First-principles data

BaCaSn2O6 (barium calcium tin oxide) (space group Pm)
functional: DFT-PBEsol
⟨d⟩ from the Sn site to its 6 NNs: 2.047 Å

SnSi3O8 (space group C2/m)
functional: DFT-PBEsol
⟨d⟩ from the Sn site to its 6 NNs: 2.017 Å

Sr2SnRuO6 (strontium tin ruthenium oxide) (space group C2/m)
functional: DFT-PBEsol
⟨d⟩ from the Sn site to its 6 NNs: 2.062 Å

HfSnSe4 (space group P2/m)
functional: PBE+D3(BJ)
⟨d⟩ from the Sn site to its 6 NNs: 2.735 Å

SnSSe (space group C2/m)
functional: PBE+D3(BJ)
⟨d⟩ from the Sn site to its 6 NNs: 2.657 Å

Sn7S2Se5 (space group C2/m)
functional: DFT-PBEsol
⟨d⟩ from the Sn site to its 6 NNs: 2.942 Å

Sn6SSe5 (space group P2/m)
functional: DFT-PBE
⟨d⟩ from the Sn site to its 6 NNs: 3.014 Å

W2Sn2S3Se5 (space group Pm)
functional: PBE+D3(BJ)
⟨d⟩ from the Sn site to its 6 NNs: 2.823 Å

VSnSSe3 (space group Pm)
functional: PBE+D3(BJ)
⟨d⟩ from the Sn site to its 6 NNs: 2.700 Å

SnZn3O4 (tin zinc oxide) (space group C2/m)
functional: DFT (LDA)
⟨d⟩ from the Sn site to its 6 NNs: 2.452 Å

SnReS4 (space group P2/m)
functional: rev-vdW-DF2
⟨d⟩ from the Sn site to its 6 NNs: 2.630 Å

Sn2STe (space group C2/m)
functional: DFT-PBEsol
⟨d⟩ from the Sn site to its 6 NNs: 3.024 Å

Sn7SSe3Te3 (space group Cm)
functional: DFT (r2SCAN)
⟨d⟩ from the Sn site to its 6 NNs: 3.111 Å

Sn4SSeTe2 (space group C2/m)
functional: DFT-PBE
⟨d⟩ from the Sn site to its 6 NNs: 3.090 Å

SnPtS2Se2 (space group P2/m)
functional: PBE+D3(BJ)
⟨d⟩ from the Sn site to its 6 NNs: 2.629 Å